Compound & Symmetry & System & Functional & Remark & Result \\
\hline
SiCH2CHCH2* dissociation to CH2CHCH2* and Si* on NiSi(111) with mixed Ni/Si termination & - & - & harmonic transition-state theory on rev-vdW-DF2 & this method missed its lab check on barriers; a pose that displaces a surface atom is lower & log10 of the forward rate constant in s⁻¹ (200 °C) 11.6; log10 of the forward rate constant in s⁻¹ (300 °C) 12.0; log10 of the forward rate constant in s⁻¹ (400 °C) 12.3 \\
an O vacancy holding two H in amorphous In-Ga-Zn oxide (In:Ga:Zn = 3:2:1) & - & mean over sites & r2SCAN + transition-state theory & a learned potential made the glass; not checked against measurements; in r2SCAN it would probably ionise first at some sites & log10 of the lowest-barrier hop's rate per second (charge 0, H moves among the metals, at 100 °C) 1.6; log10 of the lowest-barrier hop's rate per second (charge 0, H moves among the metals, at 250 °C) 4.7; log10 of the lowest-barrier hop's rate per second (charge 0, H moves among the metals, at 400 °C) 6.5 \\
LaAl4 & I4/mmm & r2SCAN structure & PBEsol & - & ballistic conductance per area (across the (001) plane) 0.648 ×10¹⁵ S/m²; ballistic conductance per area (across the (100) plane) 0.535 ×10¹⁵ S/m²; ballistic conductance per area (across the (110) plane) 0.542 ×10¹⁵ S/m²; ballistic conductance per area (across the (101) plane) 0.548 ×10¹⁵ S/m²; ballistic conductance per area (across the (111) plane) 0.546 ×10¹⁵ S/m² \\
oxygen vacancy with incorporated hydrogen near the interface between amorphous Al2O3 and the amorphous SiO2 beneath it & - & 0.6 Å into the amorphous Al2O3 from interface 1 & r2SCAN & one site in one model; a lower structure may be missing; the passivant doesn't stay bonded at the defect; includes a wider rearrangement of the stack; an unsure charge correction; its depth differs with its charge; not checked against measurements & binding energy (positive if bound) relative to a free H atom (Fermi level at the VBM of amorphous Al2O3) 4.03 eV \\
gaseous InMe(nPr) & - & name: methyl(propyl)indium & ωB97M-V without VV10//ωB97X-D3(BJ) & not checked against measurements & mean static electronic polarizability 15.3 Å³ \\
HfO2 & #29 & fluorine incorporated on the oxygen sublattice, charge 0, spin 1/2, on the O site with 3 Hf at a mean 2.10 Å, about C1 symmetry, nucleus: Hf with 7 O at 2.06 to 2.25 Å, 3.16 Å from the atom with the most spin & HSE06 & hardly checked against measurements for such a metal; this charge is never the stable one; the electron may be partly the host's own; the orbital term is left out, and may be large; the isotropic part lacks core polarization & principal ¹⁷⁷Hf hyperfine value (smallest in size) 10.0 MHz; principal ¹⁷⁷Hf hyperfine value (middle in size) -12.1 MHz; principal ¹⁷⁷Hf hyperfine value (largest in size) -16.5 MHz \\
gaseous MgEt(OH) & - & name: ethyl(hydroxo)magnesium & ωB97X-D3(BJ) & - & zero-point energy 2.069 eV \\
AlN(10-10), with one NH2 on each top Al and one H on each top N, after adsorbing 2.2 HCl per nm² & - & reaction HCl(g) → HCl(surface, split or whole), 0.93 nm² cell & r2SCAN+rVV10 & not checked against measurements & mean reaction energy (from zero up to this coverage) -1.69 eV; mean reaction energy (from 1.1 per nm² up to this coverage) -1.78 eV \\
a single Ru adatom on one layer of pseudomorphic Ni on Ru(0001) & - & - & PBEsol & the adatom is metastable, as it's lower once it enters or rearranges the surface; it's partly embedded in the top layer; the added element's arrangement is assumed & energy change on exchange with a surface atom -0.518 eV \\
Ca2InN & Cmcm & r2SCAN structure, axes a < c < b & LAK + Boltzmann transport with a constant mean free path & not checked against measurements & transverse orbital magnetoresistance Δρ/ρ (averaged over three axes, with field times mean free path at 100 T nm) 1.7 %; transverse orbital magnetoresistance Δρ/ρ (averaged over three axes, with field times mean free path at 1000 T nm) 66 %; longitudinal orbital magnetoresistance Δρ/ρ (averaged over three axes, with field times mean free path at 100 T nm) 0.41 %; longitudinal orbital magnetoresistance Δρ/ρ (averaged over three axes, with field times mean free path at 1000 T nm) 13 % \\
aqueous equilibrium [Ti(H2O)7]⁴⁺ + Cl⁻ ⇌ [TiCl(H2O)5]³⁺ + 2 H2O & - & - & ωB97M-V/SMD//B3LYP-D4 with 12 explicit outer waters plus a DLPNO-CCSD(T) correction found without them & the same calculation in ωB97M-V/SMD missed its lab check; the method's mean absolute error on like measurements is 2.3 log units & log10 of the binding constant at 25 °C 14.6 \\
HfCp(NMe2)3 adsorbed on amorphous Si2N2O with 1.7 NH2, 3.4 OH and 3.4 NH per nm² & - & coverage 0.85 per nm², intact & ωB97M-V//r2SCAN+rVV10 & not checked against measurements; one small patch, and a learned potential made the glass; the surface is metastable, as it has a lower form & adsorption energy (negative if bound) -1.04 eV \\
gas-phase dissociative ionization e⁻ + StBu → (CH3)2CS + CH3⁺ + 2 e⁻ & - & parent molecule: tert-butanethiyl radical & ωB97M-V//ωB97X-D3(BJ) & not checked against measurements & thermochemical threshold energy at 0 K 11.09 eV \\
heavily doped Ge (Fd-3m) with In substituting for 1.56% of the host atoms (6.8×10²⁰ cm⁻³) & - & periodic array of neutral dopants, at the undoped r2SCAN lattice, no spin-orbit coupling, conduction band edge taken at L & r2SCAN & not checked against measurements & band velocity relative to the undoped band's (corrected for the array's band folding, at the Fermi surface) 0.99; spectral weight kept by the unfolded band (at the Fermi surface) 87 %; share of the band on In (at the Fermi surface) 4.7 %; share of the band on the replaced atom before doping (at the Fermi surface) 1.6 % \\
amorphous In-Ga-O with In:Ga = 3:1 & - & O atom (bonded to 3 In; 3.39 Å from the defect) at interstitial H (charge +1; as a hydroxyl; nearest metals In at 2.5 Å, In at 2.7 Å, In at 2.7 Å, Ga at 2.8 Å and Ga at 2.9 Å) & r2SCAN & such values missed their lab check; a learned potential made the glass; includes a lasting rearrangement of the glass & quadrupole coupling C_Q of ¹⁷O 4.63 MHz; field-gradient asymmetry η 0.32 \\
Al-doped 4H-SiC (P6₃mc, 1.56% of Si sites substituted, 7.6×10²⁰ cm⁻³) & - & periodic array of neutral dopants, site beside 4 C (hexagonal), at the undoped r2SCAN lattice, site symmetry 3m, no spin-orbit coupling & HSE06 on r2SCAN geometries & not checked against measurements & calculated band gap of the undoped host 3.136 eV \\